First-principles data

MACE-MPA-0 (machine-learned potential) gives RbLaAu4O8 (I-4) a bulk modulus of 88 GPa.
MACE-MPA-0 (machine-learned potential) gives SbPbO2 (P63/mmc) a volume of 19.1 Å³ per atom.
PBEsol predicts that LiGaO2 (R3m) (remark: doubtful) has a lattice constant c of 15.57 Å.
GFN1-xTB (tight binding) predicts that In4SbAs3 (P-43m) (+1.12% shear strain between [110] and [001]) has an energy relative to the unstrained cell of -6.370 meV/atom and a shear stress of 0.149 GPa.